(0001)-oriented wurtzite Al0.67Sc0.33N between short-circuited hafnium-terminated HfN(111) electrodes, 8 cation planes in the film, cation-ordered with zigzag chains of the minority species, lattice mismatch taken up by straining the rock-salt HfN, sharp-interface monodomain model; TASK on r2SCAN+rVV10 geometries (remark: the same calculation in HSE06 missed its lab check; a band edge is near the Fermi level in r2SCAN+rVV10, so carriers may spill into the film); n-type Schottky barrier with polarisation pointing away from the interface 0.95 eV; n-type SBH (polarization into the interface) 0.49 eV; p-type Schottky barrier with polarisation pointing away from the interface 2.87 eV; E_F − E_V at the interface that the polarisation points towards 3.33 eV
low-quartz SiO2 (0001) surface covered with geminal silanols at 9.7 OH groups per nm², etch step (*O)2SiF2 + PF3(g) → (*O)SiF3 + *OPF2 (PF3 breaking the Si-O back bond), cell area 1.44 nm²; transition-state theory on RPBE//r2SCAN+rVV10 (remark: r2SCAN+rVV10 missed its lab check on barriers); log10 of the forward rate per vacant site (s⁻¹) from the gas at a reactant partial pressure of 1 Torr and 25 °C -66.6; log10 of the forward rate per vacant site (s⁻¹) from the gas at a reactant partial pressure of 1 Torr and 250 °C -37.8; log10 of the forward rate per vacant site (s⁻¹) from the gas at a reactant partial pressure of 1 Torr and 600 °C -22.3
GaN(0001) with Ga on-top site coverages θ(NH2) = 0.75 and θ(NH3) = 0.25, band of the scissor of NH2 bonded to Ga (the 4th highest in wavenumber of 4 such; 3 modes per cell), 1.0 nm² surface cell; PBEsol (remark: not checked against measurements; the slab has an unscreened polarization field; rough, from few k-points); integrated IR absorption intensity per cell, summed over both in-plane polarisations 84 km/mol
hydroxylated α-Al2O3(0001) (15.3 μ-OH nm⁻²) after Cl-for-OH substitution at 15.3 nm⁻², 1.37 nm² supercell; r2SCAN+rVV10 (remark: a rebuilt layer, which a real surface needn't reach); mean q_Bader(Al) before modification, lifted surface Al bonded to 5 added Cl atoms 2.60 e; mean Bader charge of lifted surface Al bonded to 5 Cl from the added atoms, after modification 2.48 e
gas-phase reaction AgCl(CO) → AgCl + CO; a collision-limit estimate on ωB97M(2)//PBE0-D3(BJ) (remark: not checked against measurements); log10 of the upper-bound first-order rate constant (s⁻¹) in the high-pressure limit at 200 °C 5.3; log10 of the upper-bound first-order rate constant (s⁻¹) in the high-pressure limit at 300 °C 7.4; log10 of the upper-bound first-order rate constant (s⁻¹) in the high-pressure limit at 400 °C 8.9
interstitial Mo in organosilicate glass (SiCOH) with a CH3/Si ratio of 2/3, Fermi level at the middle of the band gap; PBEsol on r2SCAN geometries (remark: not checked against measurements; the glass is a bond-switching model; a higher charge may be more stable); most stable charge state 1 e
O-terminated TiN(111) with 1 ML O on the sites of the next N layer and H on 1/3 of the O atoms, reaction butanal → C4H7O* + H* (by C-H scission), 0.93 nm² supercell, gas pressure 10 Pa; transition-state theory on r2SCAN+rVV10 (remark: this method missed its lab check on sticking probabilities; a lower path may exist; with estimated vibrations); log10 of the prefactor of the reaction from the adsorbed state in s⁻¹ at 250 °C 11.6; log10 of the rate constant from the adsorbed state in s⁻¹ at 250 °C -22.1
hexagonal BaAu2 (P6/mmm), DFT-r2SCAN optimised crystal structure; r2SCAN + spin-orbit coupling + Boltzmann transport with a constant mean free path (remark: the same calculation in r2SCAN missed its lab check); weak-field ordinary Hall coefficient at 295 K with the magnetic field along the a axis -10.1 ×10⁻¹⁰ m³/C; ordinary part of the weak-field Hall coefficient at 295 K for H//c (R_H < 0 if electron-like) -5.31 ×10⁻¹⁰ m³/C; ordinary Hall coefficient R_0 in the weak-field limit at 295 K, averaged over directions (negative for electron-like carriers) -8.52 ×10⁻¹⁰ m³/C